Calculated properties

With r2SCAN, we obtain for Al3 Ga1 Pt4 Sr2 (No. 115) an optical absorption per unit volume of a small spherical particle in water between 400 and 700 nm of 29 μm²/μm³ and an optical absorption per unit volume of a small spherical particle in water between 700 and 1350 nm of 4.8 μm²/μm³.

With r2SCAN, we obtain for Mg1 S8 Y6 (No. 225) an optical absorption per unit volume of a small spherical particle in water between 400 and 700 nm of 23 μm²/μm³ and an optical absorption per unit volume of a small spherical particle in water between 700 and 1350 nm of 27 μm²/μm³.